Simulation summary

| compound | symmetry | method | enthalpy of formation [eV/atom] |
|---|---|---|---|
| rhombohedral PuHCl2 | R3m, #160 | r²SCAN+rVV10 | -1.89 |
| monoclinic K2LiTiBr6 | P21/c, #14 | r²SCAN+U+rVV10 | -1.73 |
| rhombohedral Li2PbGeCl6 | R3, #146 | r²SCAN+rVV10 | -1.54 |
| triclinic Li4Mo5O17 | P-1, #2 | r2SCAN meta-GGA | -2.20 |
| monoclinic Li2SrNpSe4 | P2/m, #10 | r2SCAN meta-GGA | -1.72 |
| SbAs2Se6 | C2/c | r²SCAN+rVV10 | -0.05 |
| hexagonal LaIrAs | P63/mmc, #194 | r2SCAN meta-GGA | -1.13 |
| monoclinic Cs8Br3Cl4F | C2/m, #12 | r²SCAN+rVV10 | -2.24 |
| Ca2PaRh2 | C2/c | r2SCAN meta-GGA | -0.62 |
| orthorhombic Ni6SnSb | Pmm2, #25 | r2SCAN meta-GGA | -0.11 |
| cubic Fe3Sn7 | Im-3m, #229 | r2SCAN meta-GGA | 0.23 |
| triclinic Cs4La6OsBr13 | P-1, #2 | r²SCAN+rVV10 | -1.93 |
| monoclinic Zr2CoPdZn | P21/m, #11 | r2SCAN meta-GGA | -0.42 |
| triclinic NaCmI4 | P-1, #2 | r²SCAN+rVV10 | -1.48 |
| trigonal RbNaThCl6 | P-31c, #163 | r²SCAN+rVV10 | -2.41 |
| monoclinic AgRhPuO6 | C2/c, #15 | r2SCAN meta-GGA | -1.46 |